Simulation summary

| Formula | Space group | System | Theory | Remark | Result |
|---|---|---|---|---|---|
| VPd2Cu | P4/mmm, no. 123 | - | RPA@r2SCAN | - | ΔE_f -0.24 eV/atom |
| GeS2 | I-42d | +3% biaxial strain in the (001) plane, other dimensions held | LDA | doubtful: it relaxed to a cell whose proportions differ from the given one's by over 8% | min. optical phonon freq. at Γ (imag. as negative) 90.71 1/cm |
| CaTa2O6 | P4/mmm, no. 123 | - | LDA | - | ΔE_f -3.30 eV/atom |
| CsRb5Au2Br4 | C2/m, no. 12 | -1.5% equibiaxial strain in (001) | r2SCAN | - | static dielectric constant 5.2 |
| Fr4ZnP2 | R-3m, no. 166 | - | r2SCAN | - | hole eff. mass (directional harmonic avg.) 1.052 m_0 |
| Co4Ni | Immm, no. 71 | - | WC | - | net spin moment 1.44 μB/atom |
| NaSr2InI2Br4 | P1, no. 1 | at p = 1 GPa | r2SCAN | - | atomic volume 37.5 Å³ per atom |
| B2 RuSi | - | +1.12% [110]/[001] shear strain | PBEsol | - | mean density of states in a window of roughly ±0.2 eV centred on E_F 0.113 states/eV per atom; E_strain 0.407 meV per atom; shear stress 0.975 GPa |